First-principles data

When AgCuZnSnTe₄(112) in I4̄ is calculated with r2SCAN+rVV10, the surface formation energy is 0.47 J m⁻².